First-principles data

When Na3Se4 (C2) (gap: HSE06, wavelength: 193, period: 100, width: 30, height: 150) is calculated with r2SCAN with the gap of HSE06, with independent particles, the n_film(193 nm) is 1.89 and the Im(ñ) of the film at 193 nm is 1.12.